Calculated properties

Q: What does r2SCAN on r2SCAN+rVV10 geometries give for an O atom (bonded to 2 O) of intact adsorbed O3 on bare GaAs(110) (coverage 0.74 per nm²) (remark: at best metastable, as a reacted form is lower; a bond of the surface opens)?
A: The ground-state QTAIM charge of O is -0.11 e.

Q: What does r2SCAN with half a core hole give for an O atom (neighbours Ga at 1.86 Å (which has 4 O), Ga at 1.90 Å (5 O), Ga at 2.13 Å (5 O), Zn at 2.15 Å (3 O); 3.45 Å from the defect) at an O vacancy (charge 0; the missing O was bonded to 2 Ga and 1 Zn; nearest metals Zn at 1.6 Å, Ga at 1.7 Å, Ga at 1.7 Å, Ga at 3.2 Å and Ga at 3.7 Å) in amorphous GaZnO_x (Ga/Zn = 5/1) (1 eV broadening applied, energy calibrant: measured ZnO peak) (remark: not checked against measurements; a learned potential made the glass)?
A: The peak absorption cross section at the oxygen K edge (1st peak out of 2) is 1.17 Mb and the peak absorption cross section at the oxygen K edge (2nd peak out of 2) is 1.01 Mb.

Task: estimate the rev-vdW-DF2 result for the band of the symmetric Si-C stretch of CH3 bonded to Si (one mode per cell) at the reacting site after the step O-H* + SiMe3(NMe2) → O-SiMe3* + HNMe2 on (0001)-oriented hexagonal La2O3 with a hydroxylated surface (OH coverage: 10.0 nm⁻²) (supercell cross-section 1.2 nm²) (remark: not checked against measurements; one of several forms of this termination; the product may have lower forms).
Answer: IR intensity per cell with the field normal to the surface 0.5 km/mol

Q: What does RPBE//r2SCAN+rVV10 give for the reaction SiH2Cl2(g) → SiH2Cl* + Cl* (dissociative adsorption; SiH2Cl goes to the N atom and Cl to the Al atom) at two bonded surface atoms (bare Al and bare N) on pristine (10-10) facet of AlN (slab area 1.23 nm² per cell) (remark: not checked against measurements; the path is probably at a poor site)?
A: The final-state energy referenced to the separated reactants is -2.34 eV.

Q: What does a mean-field microkinetic model on rev-vdW-DF2 (worse than guessing on published processes) give for the Pt(acac)2/O2 thermal ALD process for Pt on Pt(111) (doses: 10 Pa for 2 s then 100 Pa for 10 s, with 5 s purges, acac: acetylacetonate) (remark: this model missed its lab check; the model has no sink for the precursor's carbon, so any that stays limits growth; self-limited growth)?
A: The net Pt atom uptake per ALD cycle at 300 °C is 1.7 atoms/nm² and the net Pt atom uptake per ALD cycle at 400 °C is 1.0 atoms/nm².

Q: What does DFT (r2SCAN) give for an ordered alloy formed by replacing 1 out of every 16 Mo atoms with Zn in molybdenum (Im-3m) (neutral Mo15Zn supercell, space group Pm-3m, uniaxial tension along [100], transverse stresses relaxed) (remark: not checked against measurements; earlier instabilities weren't tested)?
A: The ideal tensile strength (ITS, first local maximum in true stress) is 25.4 GPa, the engineering tensile strain at peak stress is 12.5 % and the relative change in theoretical tensile strength σ_th vs. the pure host is -19.4 %.

Q: What does r2SCAN-D4/SMD//B3LYP-D4 give for the aqueous cleavage of the Si-N bond of Si(OH)2F-NHSiH3 (a cluster model of silicon nitride) by F⁻ with NH4⁺ (3 further explicit waters, etchant at 1 mol/L, its parts already together, associative path) (remark: this method missed its lab check; ωB97M-V's Si-N barriers are far below those from measured etch rates)?
A: The Gibbs free energy barrier at 25 °C (largest rise from the reactants or any preceding minimum) is 21.6 kJ mol⁻¹ and the base-10 logarithm of the per-bond Eyring rate in s⁻¹ at 25 °C and a pre-associated etchant concentration of 1 mol L⁻¹ is 9.0.

Task: estimate the LAK on r2SCAN geometries result for a Ga atom (neighbours O at 1.81, 1.82, 1.86 and 1.88 Å; nearest metal Ga at 2.76 Å; 7.75 Å from the defect) at an O vacancy holding one H (charge 0; as H on metal; the missing O was bonded to 2 Ga and 1 Zn; nearest metals Ga at 1.8 Å, Ga at 1.8 Å, Zn at 2.2 Å, Ga at 3.0 Å and Zn at 3.1 Å) in amorphous Ga-Zn oxide (Ga:Zn = 2:1) (remark: not checked against measurements; a learned potential made the glass; the isotropic part lacks core polarization; this form is never the stable one in HSE06).
Answer: isotropic hyperfine parameter for ⁶⁹Ga 29.8 MHz, smallest-magnitude principal component of the ⁶⁹Ga HFC tensor 28.4 MHz, principal ⁶⁹Ga HFCC (middle in magnitude) 28.8 MHz and principal ⁶⁹Ga hyperfine coupling constant of largest magnitude 32.3 MHz

Task: estimate the ωB97M-V/SMD//B3LYP-D4 result for the aqueous cleavage of the Si-N bond of SiF3-N(SiH3)2 (a cluster model of silicon nitride) by F⁻ (6 further explicit waters, etchant at 1 mol/L, associative path) (remark: this method missed its lab check; no saddle was found, so a constrained structure stands in for it).
Answer: Gibbs free energy of the first transition state (Si-F bond formation) relative to the separated reactants at 25 °C 17.7 kJ mol⁻¹

Task: estimate the DFT (r2SCAN) result for a normal Si–N bond close to the interface of nitrided SiO2 on Si(001) (1.5 Å into the amorphous SiO2 from interface 1, total charge 0, reaction: Si-N + HCl → Si-Cl + H-N) (remark: one path at one site in one model; may include a change elsewhere in the stack; not checked against measurements).
Answer: initial-state energy, E_IS, with the lone neutral site and HCl in the gas phase as the energy zero 0.78 eV, energy of the transition state with respect to the neutral site plus free HCl 3.60 eV and relative energy of the final state (zero: separated neutral site and HCl gas molecule) 1.30 eV

Task: estimate the rev-vdW-DF2 result for the band of the symmetric C-H stretch of CH3 bonded to O (2 modes per cell) at the reacting site after the step O-H* + SiPh(OMe)3 → O-SiPh(OMe)2* + MeOH on hydroxyl-covered (0001) face of alpha-Al2O3 with 15.3 bridged OH groups/nm² (supercell cross-section 1.4 nm²) (remark: such values missed their lab check in r2SCAN+rVV10; the product may have lower forms).
Answer: harmonic vibrational frequency (intensity-weighted average) 2914 cm^-1

Task: estimate the RPBE on r2SCAN geometries result for one impact of a neutral 25 eV Ar atom on OH + H on Si(100)-(2×1), one each per dimer, OH same-side along the row (along the surface normal, aiming point 0.1 Å from the uppermost Si atom, trajectory missing H 2.0 Å above the top by 0.97 Å and O 1.5 Å above the top by 0.73 Å, 0 K slab) (remark: not checked against measurements; a longer run might end differently; one trajectory, not a mean).
Answer: reaction energy for initial slab + free projectile → relaxed slab + outgoing species at rest 3.58 eV

Task: estimate the PBEsol on HSE06 geometries result for Tc on Ga's site in InGaZnO4 (P2/m) (Ga and Zn ordered in rows, charge 0, spin 2, about Cs symmetry, nucleus: Zn with 4 O at 1.97 to 2.03 Å, 3.14 Å from the atom with the most spin, mean of 2 alike) (remark: the isotropic part lacks core polarization).
Answer: isotropic part of the zinc-67 hyperfine coupling 4.28 MHz and axial component (A∥ − A_iso)/2 of the ⁶⁷Zn hyperfine tensor 0.16 MHz

Task: estimate the DFT (r2SCAN) result for an O atom (bonded to 1 In and 2 Ga; to 2 In and 2 Ga without the defect; 2.51 Å from the defect) at an O vacancy (charge +2; the missing O was bonded to 3 In and 1 Ga; nearest metals In at 2.3 Å, Ga at 2.4 Å, In at 2.6 Å, In at 2.8 Å and In at 3.8 Å) in amorphous InGaO_x (In/Ga = 1/1) (remark: not checked against measurements; a learned potential made the glass; without the cell's charged background, about 0.2 eV higher per unit of positive charge; with the core hole its sign may differ).
Answer: initial-state O 1s binding energy relative to the average for oxygen in the defect-free film 0.77 eV and initial-state chemical shift of the O 1s XPS binding energy from the same atom's defect-free value 0.46 eV

Task: estimate the hybrid DFT (HSE06) result for Ge on Ga's site next to a vacancy of Ga in wurtzite GaN (P63mc) (net spin 3 μB at charge +1 and 2 μB at charge 0) (remark: the spin is unsure; such energies were too low in their lab check).
Answer: E_em for electron capture at q = +1 (vertical, if radiative) 1.76 eV, vertical defect-to-conduction-band transition energy, initial charge 0 2.82 eV, vertical photoluminescence energy for hole capture at charge 0 0.39 eV and vertical photoionization energy for hole emission from charge state +1 1.45 eV

Task: estimate the r2SCAN+rVV10 result for the reaction GeH2(g) + H* → GeH3* (insertion in a surface bond) at a surface Sn atom next to Ge on Ge(001) surface with a 2×1 surface unit cell and H termination (periodic surface cell, 2.56 nm²).
Answer: Ge-Sn internuclear distance across the new bond in the optimized product structure 2.61 Å and Ge-H internuclear distance across the new bond in the optimized product structure 1.53 Å

Q: What does r2SCAN-D4/SMD//B3LYP-D4 give for Si-C bond cleavage of the SiF3-C2H5 cluster by the OH⁻ anion in aqueous solution (pristine or plasma-exposed low-k film model) (3 additional explicit waters, etchant concentration 1 mol/L, associative mechanism, alternative to the lowest-energy path located) (remark: this method missed its lab check)?
A: The Gibbs free energy barrier at 25 °C (largest rise from the reactants or any preceding minimum) is 130.1 kJ mol⁻¹.

Q: What does LAK on r2SCAN geometries give for the O atom (of those within 4 Å) whose 1s level changes most at interstitial H (charge -1) in amorphous InZnO_x (In/Zn = 5/1) (remark: such values missed their lab check; a learned potential made the glass; some sites aren't minima in HSE06; some sites include a lasting rearrangement of the glass; most sites probably have a lower form)?
A: The average absolute ¹⁷O quadrupole coupling constant C_Q for 30 sites is 3.13 MHz, the smallest absolute ¹⁷O quadrupole coupling constant C_Q among 30 sites is 1.46 MHz, the max abs(C_Q) of ¹⁷O over 30 sites is 5.48 MHz, the standard deviation (1σ) of the magnitude of the ¹⁷O quadrupolar coupling constant C_Q over 30 sites is 1.19 MHz, the average absolute quadrupolar coupling constant C_Q of O-17, 11 sites bonded to 3 In is 3.98 MHz and the unsigned ¹⁷O QCC (C_Q), avg. of the 9 O(3 In, 1 Zn) sites is 2.48 MHz.

Q: What does HSE06 (partly with r2SCAN force constants) + T-matrix give for the Fe_i defect in monoclinic hafnium dioxide (P2_1/c) (charge state +3, 3 unpaired electrons) (remark: not checked against measurements; the defect's scattering is probably a little low; a charged defect's resonance can depend on the cell's size; leaves out scattering by the defect's spin or reorientation; the host's anharmonic force constants fit less well than usual)?
A: The lowest resonance frequency of phonon scattering from scattering phase shifts, sharp and broad resonances alike is 4.6 THz.

Q: What does HSE06//r2SCAN+rVV10 give for the removal of one surface atom as CI4(g) on 4H-SiC(0001), with one H on each top Si atom, after replacing 9.2 H per nm² by I (0.98 nm² cell) (remark: not checked against measurements; a rebuilt layer, which a real surface needn't reach; an upper bound; on the hexagonally stacked one of this polytype's two terraces)?
A: The energy required for removal at the least strongly held site found, any ligands being taken from the surface is 5.89 eV.

Task: estimate the ωB97X-D3(BJ) result for the insertion reaction WBr5 + SiCl2 → W(SiBrCl2)Br4 in the gas phase.
Answer: length of the reacting W–Br bond in the first reactant 2.39 Å, Mayer bond order of the first reactant's reacting tungsten–bromine bond 1.20 and Hirshfeld charge q_W in reactant 1 0.39 e

Task: estimate the HISS result for the Zr_Y defect in cubic yttrium(III) oxide (Ia-3) (yttrium site having 6 oxygen neighbours, mean distance 2.28 Å, excess of spin-up over spin-down worth 0 μB at charge +1 and 1 μB at charge 0, charge +1 relaxed to a metastable form) (remark: the host also self-traps holes; such values missed their lab check).
Answer: vertical photoluminescence energy for hole capture at charge 0 4.50 eV

Task: estimate the rev-vdW-DF2 result for Ir(EtCp)(chd) adsorbed on Ir(211) precovered with 5.5 H per nm² (1.82 nm² cell, chd: 1,3-cyclohexadiene) (remark: this method missed its lab check on clean surfaces; an adsorbate's ring lies on the surface, and has nearly left its metal).
Answer: adsorption energy E_ads (negative = bound) -3.57 eV and change in adsorption energy relative to the clean surface (positive = weaker binding) 1.40 eV

Task: estimate the HSE06 ΔSCF on r2SCAN+rVV10 geometries result for a C atom (in C6H20HfN3O3Zr; bonded to 3 H and N; one of 6 alike) of the adsorbed product of the step Hf-O-H* + Zr(NMe2)4 → Hf-O-Zr(NMe2)3* + HNMe2 (earlier: HfCl4 binds at O-H and loses Cl as HCl, then H2O replaces the grafted group's Cl with OH, releasing HCl (three times)) on (101) surface of α-cristobalite SiO2 with a single-silanol density of 4.9 nm⁻² (adsorbate coverage of 0.61 per nm²) (remark: not checked against measurements; the product may have lower forms).
Answer: ΔBE C 1s vs. isolated Zr(NMe2)4 molecule (C bonded to 3 H and N, 8-atom average) -0.13 eV